First-principles data

When a neutral boron interstitial in SnAl5Sr5 (space group P-6m2) (44 atoms/cell) is calculated with DFT (PBEsol), the DOS near EF (about ±0.4 eV) is 0.386 states/eV per atom.

We ran MS-PBEl on Al4Pt2Ru (0001) (space group R-3m) (13.7 Å slab) (remark: doubtful: it includes the strain energy of another functional's geometry) and found that its surface energy is 1.62 J/m2.

We ran rev-vdW-DF2 on a hafnium-for-yttrium substitution in ScYB4 (space group P6/mmm) (1/9 substitution) (remark: doubtful: it includes the strain energy of another functional's geometry) and found that its substitution energy E_sub is -0.99 eV.

We ran DFT-LDA on Ga3InP2As2 (space group Amm2) and found that its computed largest spacing between adjacent energy levels near the Fermi level is 0.297 eV and its computed HOMO-LUMO energy gap ΔEHL is 0.297 eV.

When Sn2Ge3Se2Te3 (11-20) (space group R3m) (8.3 Å slab) is calculated with DFT (r2SCAN), the surface energy is 0.22 J/m2.

When Ag substituting for Mg in SrMg4Y3 (space group P4/mmm) (1 in 16) is calculated with MS0 (remark: doubtful: it includes the strain energy of another functional's geometry), the substitution energy E_sub is -0.47 eV.

When K2SbBr5 (space group C2) is calculated with DFT (PBEsol), the computed direct gap Eg,dir is 1.554 eV.

When neutral antisite lanthanum on the lithium sublattice (site 2 of 3) in LaLi3At6 (space group C2) (30 atoms per supercell, pure elements as reference) is calculated with hybrid DFT (HSE06) (remark: doubtful: it includes the strain energy of another functional's geometry), the defect formation enthalpy ΔHf is 0.63 eV.

We ran hybrid DFT (HSE06) on eta-Mn3N2 (101) (space group I4/mmm) (5.4 Å slab) (remark: not the ground state; doubtful: the result may owe much to the strain of another method's geometry) and found that its magnetic moment is 2.20 μB per atom.

We ran DFT (r2SCAN) on a neutral molybdenum vacancy in MoHfSi4 (space group P4/mmm) (24 atoms per supercell, pure elements as reference) and found that its defect formation enthalpy ΔHf is 4.38 eV.

We ran DFT (PBEsol) on a 2D sheet of AgScP2Se6 and found that its ionization energy is 5.61 eV.

When a sulfur-for-oxygen substitution (4-fold site) in Ni2La3O6 (space group I4/mmm) (1/18 substitution) is calculated with DFT (r2SCAN), the DOS near EF (about ±0.4 eV) is 0.152 states/eV per atom, the spin polarization near EF is -41.51 %, the total spin magnetic moment of the cell is 6.364 μB and the maximum local spin moment is 1.252 μB.

We ran hybrid DFT (HSE06) on a lithium-for-silver substitution in Ag2Au10Ca (space group P-1) (1/4 substitution) and found that its substitution energy E_sub is -1.06 eV.

We ran r2SCAN+rVV10 on N substituting for S (site 2 of 3) in NbW3S3Se5 (space group Pm) (1 in 6) and found that its a is 5.681 Å, its unit cell dimension b is 3.282 Å, its c-axis length is 12.81 Å, its mean dopant-site bond length (CN = 3) is 2.005 Å and its ΔV_atom/V_atom is -0.848 %.

When a (10-10) film of Fe3Ga (about 13 Å thick, with Ti for the outermost Fe) is calculated with DFT (r2SCAN) (remark: doubtful), the magnetic moment is 1.53 μB per atom.

When a ruthenium-for-aluminum substitution (site 2 of 2) in D022 Al3V (space group I4/mmm) (1/27 substitution) is calculated with hybrid DFT (HSE06), the DOS near EF (about ±0.4 eV) is 0.361 states/eV per atom.

We ran DFT (r2SCAN) on Mn6Ag6Na6Te11S (space group P31m) (remark: not the ground state) and found that its maximum local spin moment is 4.535 μB.

We ran hybrid DFT (HSE06) on AlGa3B4N8 (space group P3m1) and found that its computed largest spacing between adjacent energy levels near the Fermi level is 4.420 eV and its computed HOMO-LUMO energy gap ΔEHL is 4.420 eV.

We ran DFT-LDA on Cu4Ni2Y (101) (space group I4/mmm) (3.8 Å slab) (remark: doubtful: it includes the strain energy of another functional's geometry) and found that its surface energy is 2.08 J/m2.

When a neutral palladium vacancy in ZnNiPd2Sc4 (space group R-3m) (32 atoms/cell) is calculated with r2SCAN+rVV10, the DOS near EF (about ±0.4 eV) is 0.679 states/eV per atom.

When Sn substituting for Nb in VNbO4 (space group I-4m2) (20% Sn) is calculated with optB88-vdW, the DOS near EF (about ±0.4 eV) is 0.474 states/eV per atom, the spin polarization near EF is 91.47 %, the total spin magnetic moment of the cell is 8.99 μB and the maximum local spin moment is 1.732 μB.

We ran SevenNet-l3i5 (machine-learned potential) on Ta substituting for Hf (4-fold site) in Hf2Ti6C5 (space group Cm) (1 in 4) and found that its substitution energy E_sub is 0.19 eV.

When a palladium-for-gold substitution (site 2 of 3) in Ga3ZnAu4Y2 (space group C222) (1/12 substitution) is calculated with hybrid DFT (HSE06), the substitution energy E_sub is -0.74 eV.

When NiTiSrAs2 (space group I-4m2) is calculated with MACE-MPA-0 (machine-learned potential), the cell volume per atom is 20.6 A^3/atom.